Computed values

substitutional N at the O site in a-InGaZnO with In:Ga:Zn = 2:1:2, at an O site originally bonded to Ga at 1.80 Å, Zn at 1.96 Å, In at 2.10 Å, Fermi level at the conduction band minimum, against ½N2 and ½O2; HISS (remark: a learned potential made the glass; not checked against measurements, and a related check on crystals missed; one site in one model); defect formation energy, q = +1 6.54 eV; defect formation energy, q = -1 4.08 eV
pristine tungsten (110) substrate, Si atom (in F3Si; bonded to 3 F, and to W of the surface) of reacted SiF4 (split into F3Si (on W) and F (on W)), coverage 0.88 per nm²; RPBE ΔSCF on r2SCAN+rVV10 geometries (remark: its lab check passed, but had no case like this; other products may be lower); Fermi-referenced Si 2p3/2 XPS binding energy calibrated to a single measured peak 101.73 eV